DFT results

crystal & symmetry & system & method & remark & result \\
\hline
Ag₃Cu₂ & P4/nmm, #129 & - & GGA-PBEsol & without LO-TO splitting & highest zone-center phonon 236 cm-1 \\
Hf2Mn3Ge & R-3m & neutral Hf vacancy, 24-atom cell & AM05 & - & density of states within about 0.4 eV of the Fermi level 1.262 states/eV per atom; net spin moment of the cell 0.001 μB; largest spin moment on one atom 0.002 μB \\